Calculated properties

According to HSE06 hybrid DFT, Ra3SnO6 (Pmmm, orthorhombic) has a magnetic moment of 0.00 μ_B/atom. At the r2SCAN meta-GGA level, BiYb3N (Pm-3m, cubic) shows a modulus of rigidity of 50.3 GPa and a tensile modulus of 121 GPa. At the r2SCAN meta-GGA level, NiMgN (P4/mmm, tetragonal) shows a maximum local magnetic moment of 0.65 μ_B, a magnetisation μ_0M of 0.00 T, a magnitude of the spin polarization at the Fermi level of 0.0 % and an energy gain of the FM state over the most stable alternative spin configuration of -6 meV per magnetic atom. According to r2SCAN with spin-orbit coupling, BaAl2Te4 (P4/nbm) has a valence-band-edge spin splitting calculated with r²SCAN of 0.000 meV, a valence-band-edge Rashba constant calculated with r²SCAN of 0.00 eV Å, a spin splitting at the bottom of the conduction band with the r2SCAN meta-GGA of 0.000 meV, a Rashba parameter at the conduction band minimum (r2SCAN) of 0.00 eV Å and a valley splitting at the valence band maximum (r2SCAN) of 0.000 meV. According to r2SCAN+rVV10, diiodine hexaoxide (C2/m, monoclinic) has a magnetic moment of 0.00 μ_B/atom. According to HSE06 hybrid DFT, LiBe2BO4 (I-42m) has a calculated bandgap energy of 8.62 eV. At the GGA-PBE level, dibromine trioxide (P1, triclinic) (compare: elements) shows a PBE-optimized volume of 25.17 Å³ per atom and a GGA-PBE formation energy E_form of 0.244 eV atom⁻¹. According to HSE06 hybrid DFT, Zn2Mg2CsP3 (P-4m2, tetragonal) has a calculated direct band gap of 2.03 eV. At the GGA-PBE level, MnLi2F4 (I4/mmm, tetragonal) shows an atomic volume of 11.3 Å³ per atom. According to r2SCAN+U, TcWLi2O6 (R3, rhombohedral) has a formation energy of -2.15 eV atom⁻¹. At the r2SCAN+rVV10 level, Si2H5O2Cl (P1, triclinic) shows a magnetic moment of 0.00 μ_B/atom. According to r2SCAN meta-GGA, MnNiGe (F-43m) has a mass per unit volume of 7.12 g/cm3, an E_coh per atom of 4.17 eV atom⁻¹ and a density of states at the Fermi level of 0.49 per eV per atom.